crystal; symmetry; functional; remark; formation energy per atom [eV atom⁻¹]; experiment
H5NCl2; Imm2; LDA; -; -0.82; -
C1 Ge4 Pb1; P3m1; PET-MAD-S 1.6 (machine-learned potential); -; 0.55; -
Fe1 Pt5; Cmmm; HSE06; -; -0.36; -
Mo3 Ti5; Cmmm; SevenNet-0 (machine-learned potential); -; -0.24; -
Ca4 F4 Se1 Te1; Cmmm; LDA; -; -3.23; -
Cd2 Se3 Te3 Zn4; P3m1; r2SCAN+rVV10; -; -0.61; -
copper tantalum selenide (Cu3TaSe4); P-43m; r2SCAN; -; -0.44; -
S4 Se6 Ti2 W3; P3m1; r2SCAN+rVV10; -; -0.83; -
Mg1 Ni6 W2 Zn3; I4mm; MS-B86bl; -; -0.14; -
Al2 Ga3 N4 Sb1; Cm; LDA; doubtful: it includes the strain energy of another functional's geometry; -0.71; -
SrLaPd2Sb2; P-3m1; HSE06; -; -1.24; -
Mo1 Rh1 V2; P4/mmm; HSE06; -; -0.29; -
Cu4 In1 Sc1; F-43m; MS0; -; -0.34; -
O4 Pb1 Si1; I-4; LDA; doubtful: it includes the strain energy of another functional's geometry; -1.85; -
Ba1 Ca3 Te5 Zn1; Cm; PBEsol; -; -1.31; -
Be1 Mg1 O4 Zn2; I-42m; r2SCAN+D3(BJ); doubtful: it includes the strain energy of another functional's geometry; -2.23; -
N4 Ta3 W3; P4mm; r2SCAN; -; -0.76; -
Ge1 H1 Na1; P21/m; OFR2; -; -0.14; -
Au4 Br3 Cl1 Se4; P1; HSE06; doubtful: it includes the strain energy of another functional's geometry; -0.20; -
Ag1 O2 Sr1; C2/m; HSE06; -; -1.46; -
Ca1 O7 Ti2 Zr1; C2; PBEsol; -; -3.25; Ca1 O7 Ti2 Zr1 (zirconolite, C2/c): formation enthalpy = -3713.8 kJ/mol, or -3.4992 eV/atom (298.15 K, oxide melt solution calorimetry)
Cl3 I3 Lu2; P-6; r2SCAN; -; -2.05; -
Ga1 In3 P1 Sb3; Pm; r2SCAN; -; -0.22; -
YScIrNi; F-43m; r2SCAN; -; -0.70; -
Ir2 Ni1 W1; I4/mmm; PBEsol; -; -0.25; -
Bi1 Na2 Se3 Te1 Y1; Pm; r2SCAN; -; -1.34; -
Ni1 W2; I4/mcm; PBEsol; -; 0.06; -
Al4 As4 In1 Sb1; R3m; PET-OMat-S (machine-learned potential); -; -0.34; -
Al1 Ga2 In1 O6; R-3; LDA; -; -2.39; -
ZrWSe2Te2; P-6m2; r2SCAN+rVV10; -; -0.59; -
AgLuZn; P-62m; SevenNet-l3i5 (machine-learned potential); doubtful: it relaxed to a cell whose proportions differ from the given one's by over 8%; -0.34; -
Ag1 Cu1; I41/amd; PBEsol; -; 0.11; -